Computed values

We ran r²SCAN+rVV10 on monoclinic UY2Rb3Te6 [C2/m, no. 12] and found that its total magnetic moment per atom is 0.25 μB per atom. When hexagonal Fe5La [P6/mmm, no. 191] is calculated with DFT-r2SCAN, the total magnetic moment per atom is 2.06 μB per atom. We ran DFT-r2SCAN on tetragonal MoWRb2N4 [I-4, no. 82] and found that its total magnetic moment per atom is 0.06 μB per atom. When rhombohedral Ce3KRb4Se8 [R-3m, no. 166] is calculated with r²SCAN+rVV10, the total magnetic moment per atom is 0.06 μB per atom. We ran r²SCAN+U+rVV10 on monoclinic Fe2NaRb3Cl8 [C2/m, no. 12] and found that its total magnetic moment per atom is 0.00 μB per atom. When FeCo14Ge [P4/mmm] is calculated with DFT-r2SCAN, the total magnetic moment per atom is 1.73 μB per atom. We ran DFT-r2SCAN on tetragonal InEuN [P4/nmm, no. 129] and found that its total magnetic moment per atom is 2.23 μB per atom. We ran DFT-r2SCAN on tetragonal CaSr3Ba12 [P4/mmm, no. 123] and found that its total magnetic moment per atom is 0.05 μB per atom. We ran r²SCAN+U on Cu2OF2 [Fddd] and found that its total magnetic moment per atom is 0.00 μB per atom. We ran DFT-r2SCAN on monoclinic Pu3YCs2O12 [C2/m, no. 12] and found that its total magnetic moment per atom is 0.28 μB per atom. We ran r²SCAN+rVV10 on monoclinic Ag2NaGeF8 [P2/m, no. 10] and found that its total magnetic moment per atom is 0.00 μB per atom. When monoclinic Mn2CoNa2S6 [C2/m, no. 12] is calculated with DFT-r2SCAN, the total magnetic moment per atom is 0.64 μB per atom. We ran DFT-r2SCAN on hexagonal GaMnLa3S7 [P6_3, no. 173] and found that its total magnetic moment per atom is 0.00 μB per atom. We ran r²SCAN+U on Co2Pt2O7 [Fd-3m] and found that its total magnetic moment per atom is 0.36 μB per atom. When cubic Cu3Gd3Sb4 [I-43d, no. 220] is calculated with DFT-r2SCAN, the total magnetic moment per atom is 0.70 μB per atom. When cubic SnCu4Ti [F-43m, no. 216] is calculated with DFT-r2SCAN, the total magnetic moment per atom is 0.31 μB per atom.